Calculated properties

PBEsol+D3 gives InSe in Pnnm (remark: doubtful: it relaxed to a cell whose proportions differ from the given one's by over 8%) a mean atomic volume of 25.2 Å3/atom.

MS-PBEl predicts that Cr2AlC in C2/m has a density of states N(E) averaged over approximately E_F ± 0.4 eV of 0.666 states/eV per atom, a DOS spin polarization near E_F of -29.89 % and a highest spin moment of any atom of 0.904 μB.